Simulation summary

formula  symmetry  case  functional  work function [eV]
half-Heusler AgMgAs(100)  -  -  DFT-r2SCAN  4.0
Ga₆Cu₆Mg(031)  Immm, No. 71  -  DFT-r2SCAN  4.5
TiNbRu2  Fm-3m  (111) surface  DFT-r2SCAN  3.7
Re6IrB3  P63mc  (10-10) surface  DFT-r2SCAN  4.6
DyAs  Fm-3m  (100) surface  DFT-PBEsol  4.1
Ge₃AsP₃(100)  Pnma, No. 62  -  DFT-r2SCAN  5.1
IrNiY₂(111)  Fm3̄m, No. 225  no spin  DFT-r2SCAN  3.0